| formula | space group | system | method | remark | result |
|---|---|---|---|---|---|
| Ru7IrNi2 | P3m1 | - | optB86b-vdW | doubtful: it includes the strain energy of another functional's geometry | formation energy per atom 0.05 eV/atom |
| Pd2Cu3Au3 | P2/m | - | r²SCAN | - | formation energy per atom -0.05 eV/atom |
| Li2SnI4 | P-1 | P-1 order | PBEsol | - | ΔE relative to the C2/m configuration -4.027 meV atom⁻¹ |
| Zr3TiO8 | P-43m | - | MACE-MPA-0 (machine-learned potential) | - | formation energy per atom -3.41 eV/atom |
| Sc2ZrPd | P4/mmm | - | MS0 | - | formation energy per atom -0.48 eV/atom |
| BaCdBiBr | P4/nmm | - | vdW-DF-C09 | without LO-TO splitting | highest Γ-point phonon frequency 148 cm^-1 |
| Fe2AsI | R3m | - | LDA | doubtful: the run may have ended in a false, metastable or unconverged electronic or spin state | density of electronic states g(E) within roughly 0.2 eV on either side of the Fermi level 1.043 states/eV per atom; mean Fermi speed 1.997 10⁵ m/s; spin polarisation near the Fermi level 8.65 %; highest spin magnetic moment among all atomic sites 2.391 Bohr magnetons |
| In2Ga2NSb3 | R-3m | - | r²SCAN | doubtful | density of electronic states g(E) within roughly 0.2 eV on either side of the Fermi level 0.386 states/eV per atom |
| Fe3Co3Ni2 | Fmmm | - | PBEsol | - | lowest ω_opt(Γ) (< 0 if imaginary) 123.4 cm^-1 |
| Na2CdMnCl6 | R3 | - | LDA | doubtful | hole eff. mass (directional harmonic avg.) 1.389 m_e |
| Hf2TiVO8 | Immm | - | SevenNet-l3i5 (machine-learned potential) | - | volume per atom 11.6 A^3/atom |
| MgMnF6 | P312 | - | MACE-MPA-0 (machine-learned potential) | - | bulk elastic modulus 53 GPa |